Simulation summary

According to transition-state theory on PBEsol, one adsorbed Pd atom on an Pt(110) substrate (remark: the same calculation in r2SCAN+rVV10 missed its lab check on barriers; the prefactor is assumed, and may be tenfold off) has a Γex per path for adatom exchange with a surface atom at 25 °C of 0.00012 s⁻¹, a Γex per path for adatom exchange with a surface atom at 100 °C of 0.22 s⁻¹, a Γex per path for adatom exchange with a surface atom at 250 °C of 1200 s⁻¹ and a Γex per path for adatom exchange with a surface atom at 400 °C of 150000 s⁻¹. At the r²SCAN-D4//ωB97X-D3(BJ) level, the gas-phase ion-pair formation e⁻ + ZnEt(NMe2) → Zn(NMe2)⁻ + C2H5⁺ + e⁻ (remark: not checked against measurements) shows a minimum energy thermochemically required for the reaction at 0 K of 9.66 eV. At the DFT-r2SCAN level, Ti at the Σ7 (321)[1̄11] symmetric tilt grain boundary in bcc Mo (substituting for Mo 3.3 Å from the boundary plane, one solute atom per 0.93 nm²) (remark: this method missed its lab check) shows a segregation energy ΔE_seg from a bulk Mo substitutional site (negative if bound) of 0.13 eV. According to transition-state theory on HSE06-D3(BJ)//r²SCAN+rVV10, the reaction SiH3Cl(g) → SiH2Cl* + H* (dissociative adsorption) at two top atoms that surface each other across a trough (bare Si and bare Si) on otherwise H-terminated Si(110) (1.25 nm² cell) (remark: r2SCAN+rVV10 missed its lab check on barriers) has a log10 of the surface reaction rate constant in s⁻¹, starting from the adsorbed state, at 800 °C of 11.4 and a log10 of the surface reaction rate constant in s⁻¹, starting from the adsorbed state, at 1000 °C of 11.5.